Calculated properties

According to CHGNet 0.3.0 (machine-learned potential), rhombohedral Fe₃TeO₆ in R3̄, rhombohedral (remark: not the ground state; doubtful: it relaxed to a cell whose proportions differ from the given one's by over 8%) has an elastic constant C44 of 28.25 GPa, a Poisson's ratio (Hill average) of 0.390, a longitudinal speed of sound in a polycrystal of 5.131 km/s, a transverse speed of sound in a polycrystal of 2.183 km/s and an elastic Debye temperature of 319.8 K.

At the MS2 level, trigonal Ta₂NbN₃ in P3, trigonal shows a density of states within about 0.4 eV of the Fermi level of 0.116 states/eV per atom.

According to DFT-PBEsol, orthorhombic BaCoOSe in Cmcm, orthorhombic ((001)-plane biaxial strain: -1.2%) has a density of states within about 0.2 eV of the Fermi level of 0.619 states/eV per atom, a spin polarisation near the Fermi level of -50.70 %, a largest spin moment on one atom of 2.201 μB, an energy relative to the unstrained cell of 3.079 meV/atom and a mean in-plane stress, positive in tension of -2.003 GPa.

At the DFT-PBEsol level, monoclinic InGa₃O₆ in Cm, monoclinic shows a volume of 11.6 Å³/atom.

At the DFT-PBE level, orthorhombic CdAgPO₄ in Cmcm, orthorhombic ((001)-plane biaxial strain: -1.5%) shows a volume of 12.8 Å³/atom.

At the MACE-MPA-0 (machine-learned potential) level, orthorhombic HfZrTi₂N₄ in Pmmm, orthorhombic shows a bulk modulus of 261 GPa.

At the PET-MAD-S 1.6 (machine-learned potential) level, rhombohedral Cd₅S₃Se₂ in R3m, rhombohedral ((112̄0)-plane biaxial strain: -1%) shows a volume of 26.5 Å³/atom.

According to DFT-PBEsol, orthorhombic Sn₉Si₃O₁₆ in C222, orthorhombic ((001)-plane biaxial strain: +1.5%) has a volume of 14.6 Å³/atom.

At the MEAM (force field) level, tetragonal CoPd in P4/mmm, tetragonal ((001)-plane biaxial strain: -1%) shows a volume of 12.7 Å³/atom.

At the DFT-PBE level, cubic Mg₃ZnSe₄ in Pm3̄m, cubic shows a lowest optical phonon at the zone centre (negative if imaginary) of -55.37 cm⁻¹.

According to DFT-PBEsol, tetragonal Ti₇C₃N₄ in I4mm, tetragonal (at 4.5 gigapascals) has a lattice constant a of 2.983 Å, a lattice constant c of 29.59 Å, a density of 5.386 g/cm³, a mean distance to the nearest neighbour of 2.099 Å, a shortest distance from N to its first shell of neighbours of 2.083 Å and a longest distance from N to its first shell of neighbours of 2.131 Å.

According to GFN1-xTB (tight binding), orthorhombic Co₂NiSi₆ in Cmcm, orthorhombic has a volume of 14.0 Å³/atom.